r2SCAN+rVV10 run on Hf4ON (P2/m) finished: magnetic moment = 0.00 μB/atom
r²SCAN run on HfTi3C4 (Pm-3m) finished: magnetic moment = 0.00 μB/atom
r²SCAN run on GdMg2Au (Cmcm) finished: magnetic moment = 0.00 μB/atom
r²SCAN run on WIr2Zn (Pmm2) finished: magnetic moment = 0.00 μB/atom
GGA-PBEsol run on CuAl2-type iron digermanide finished: magnetic moment = 0.00 μB/atom
HSEsol run on Cs16Ag7Nd8NiBr48 (I4/mmm) (remark: 4f moments left out; the magnetic order is undecided) finished: magnetic moment = 0.01 μB/atom
r2SCAN+rVV10 run on BeCdSn2P4 (I-4) finished: magnetic moment = 0.00 μB/atom
r²SCAN run on In28Ga3SbO48 (P-1) finished: magnetic moment = 0.00 μB/atom
r²SCAN run on Rb2GeTe3O12 (R-3m) finished: magnetic moment = 0.00 μB/atom
r²SCAN run on VCoGe (Pnma) finished: magnetic moment = 0.00 μB/atom
r²SCAN run on NdNiP2 (I-4m2) (remark: 4f moments left out) finished: magnetic moment = 0.00 μB/atom
r²SCAN run on HgZnAsBr (Pmma) finished: magnetic moment = 0.00 μB/atom
r²SCAN run on Ti3Tc (Immm) finished: magnetic moment = 0.00 μB/atom
r²SCAN run on Hf4N3 (C2/m) finished: magnetic moment = 0.00 μB/atom
r²SCAN run on Ba7In3O2 (Cmmm) (remark: the magnetic order is undecided) finished: magnetic moment = 0.05 μB/atom
r²SCAN run on ScHfRu2 (Fm-3m) finished: magnetic moment = 0.00 μB/atom
r²SCAN run on Nb5Ga3B (P63/mcm) finished: magnetic moment = 0.00 μB/atom
r²SCAN run on PtCuIn4 (P4/mmm) finished: magnetic moment = 0.00 μB/atom
r2SCAN+rVV10 run on hexagonal Li2O2 (P63/mmc) finished: magnetic moment = 0.00 μB/atom
r2SCAN+rVV10 run on Ba3Bi2Se6 (C2/m) finished: magnetic moment = 0.00 μB/atom
r2SCAN+rVV10 run on SrCa2Sc6O12 (P-3) finished: magnetic moment = 0.00 μB/atom
r²SCAN run on MgPtF6 (R-3) finished: magnetic moment = 0.00 μB/atom
r2SCANh run on Ag2SnSe2S (Cmc21) finished: magnetic moment = 0.00 μB/atom
r²SCAN run on AuPb (P63/mmc) finished: magnetic moment = 0.00 μB/atom
r²SCAN run on CaYCuAs2 (P63mc) finished: magnetic moment = 0.00 μB/atom
r2SCAN+rVV10 run on Cs2Si2Se5 (C2/c) finished: magnetic moment = 0.00 μB/atom
HSE run on La15Mo8SbO48 (Cm) finished: magnetic moment = 0.00 μB/atom
GGA-PBEsol run on Sr3PtP4 (Immm) finished: magnetic moment = 0.00 μB/atom
r2SCAN+rVV10 run on orthorhombic potassium perchlorate finished: magnetic moment = 0.00 μB/atom
r2SCAN+rVV10 run on Sc3PN (Cmcm) finished: magnetic moment = 0.00 μB/atom
r²SCAN run on ErPt2Si (Pnma) (remark: 4f moments left out) finished: magnetic moment = 0.00 μB/atom
r2SCAN+rVV10 run on Cu2HgSiTe2S2 (C2) finished: magnetic moment = 0.00 μB/atom